compound  symmetry  case  functional  average distance from In to its 8 nearest neighbors [Å]
Co2NiCuAl2In2  Pmm2  1 + 1 superlattice  GGA-PBEsol  2.599